{"compound": "bare Ru(0001)", "system": "reaction Ru(tmm)(CO)3 → Ru(tmm)(CO)2* + CO* (Ru(tmm)(CO)3 = tricarbonyl(trimethylenemethane)ruthenium) at a full inhibitor layer of (dimethylamino)dimethyl(octyl)silane (bound by SiMe2(nOct)(NMe2) → SiC12H28N* + ½ H2; 1.9 per nm²), 1.57 nm² cell", "method": "r2SCAN+rVV10", "q_Bader of the reacting C atom at the transition state [e]": 0.60}
{"compound": "clean (110) facet of W", "system": "reaction C6H18NSi2* → CH2* + C5H16NSi2* at a full inhibitor layer of hexamethyldisilazane (bound by SiMe3(NHSiMe3) → Si2C6H18N* + ½ H2; 2.0 per nm²), 1.48 nm² cell", "method": "r2SCAN+rVV10", "remark": "some of the layer's molecules broke further as it was packed", "q_Bader of the reacting C atom at the transition state [e]": -1.17, "q_Bader of the reacting Si atom at the transition state [e]": 2.62, "q_Bader of the reacting N atom at the transition state [e]": -1.94}